{"compound": "Ag1 Cl2 Li1", "space_group": "P-4m2, #115", "system": "neutral chlorine-site vacancy (V_{Cl}), supercell size: 32 atoms, reference: pure elements", "method": "HSE06", "formation energy [eV]": 3.41}
{"compound": "Co1 Ta1", "space_group": "P6_3/mmc, #194", "system": "neutral cobalt-on-tantalum antisite (Co_{Ta}) (16-fold site), 36-site supercell, μ_Co at the Co-rich limit", "method": "PBEsol", "formation energy [eV]": 0.36}
{"compound": "ordered LiCdP0.5Sb0.5", "space_group": "R3m, #160", "system": "neutral cadmium self-interstitial (Cd_{i}), supercell size: 24 atoms, reference: pure elements", "method": "PBEsol", "formation energy [eV]": 1.80}
{"compound": "ordered Zr0.5Ti1.5CS", "space_group": "P3m1, #156", "system": "neutral carbon-site vacancy (V_{C}) (next to 6 Ti), supercell size: 32 atoms, reference: pure elements", "method": "LDA", "remark": "doubtful: it includes the strain energy of another functional's geometry", "formation energy [eV]": 2.85}
{"compound": "Ni5 Sc4 Zn1", "space_group": "P4/mmm, #123", "system": "neutral carbon interstitial (C_{i}), supercell size: 40 atoms, reference: pure elements", "method": "SG4", "remark": "doubtful: it includes the strain energy of another functional's geometry", "formation energy [eV]": -0.21}
{"compound": "Ca2Ag5Zn2", "space_group": "P4/mmm", "system": "neutral Ag vacancy (next to 2 Zn), 36-atom cell, from the pure elements", "method": "PET-OMAD-S (machine-learned potential)", "formation energy [eV]": 0.63}
{"compound": "Hf2 Mg1 O5", "space_group": "Cmc2_1, #36", "system": "neutral hydrogen interstitial (H_{i}), supercell size: 32 atoms, reference: pure elements", "method": "PBEsol", "formation energy [eV]": 1.78}
{"compound": "rhombohedral perovskite lanthanum cobaltite", "system": "neutral lithium interstitial (Li_{i}), supercell size: 40 atoms, reference: pure elements", "method": "r²SCAN+rVV10", "remark": "doubtful: it includes the strain energy of another functional's geometry", "formation energy [eV]": 1.01}